Computed values

Q: What does r2SCAN+rVV10 give for the (100) surface of ZrNbFe2Co2AlSn (P-4m2)?
A: The surface formation energy is 2.30 J/m2.

Task: estimate the PBEsol result for VSn2 (011) (Fddd).
Answer: surface formation energy 1.11 J/m2

Task: estimate the r2SCAN+rVV10 result for RbTlBr4 (001) (I4_1/a).
Answer: surface formation energy 0.15 J/m2

Task: estimate the r2SCAN result for Pt2Al3Si (210) (Cmc2_1).
Answer: surface formation energy 1.42 J/m2

Q: What does r2SCAN give for Ca2PdWO6 (101) (P2_1/c)?
A: The surface formation energy is 0.95 J/m2.

Q: What does PBEsol give for Be2Sb2O7 (103) (P-1)?
A: The surface formation energy is 1.05 J/m2.

Task: estimate the r2SCAN result for MoSi2O7 (001) (C2) (remark: may be polar).
Answer: surface formation energy 1.12 J/m2

Task: estimate the r2SCAN result for Mg2Fe6Ni6As7 (20-21) (P-6).
Answer: surface formation energy 1.04 J/m2

Task: estimate the r2SCAN result for BaBiAs2 (111) (C2/m).
Answer: surface formation energy 0.41 J/m2

Task: estimate the r2SCAN result for the (10-10) surface of ScZrFe3Ge (P63mc).
Answer: surface formation energy 2.06 J/m2

Q: What does r2SCAN give for Mg2TiNbO5N (01-1) (P-1)?
A: The surface formation energy is 1.24 J/m2.

Q: What does r2SCAN give for Th2NiC (010) (Cmcm) (spin-restricted)?
A: The surface formation energy is 1.07 J/m2.

Q: What does r2SCAN give for ordered AlAs0.5P0.5 (103) (I-42d)?
A: The surface formation energy is 1.20 J/m2.

Q: What does r2SCAN give for the (11-20) surface of RbK5Si6B18 (P3m1)?
A: The surface formation energy is 1.76 J/m2.

Task: estimate the r2SCAN result for PtTcO4 (211) (I4_1md).
Answer: surface formation energy 1.46 J/m2

Task: estimate the r2SCAN result for a (210) slab of magnesium tin nitride (MgSnN2) (Pna2_1).
Answer: surface formation energy 1.87 J/m2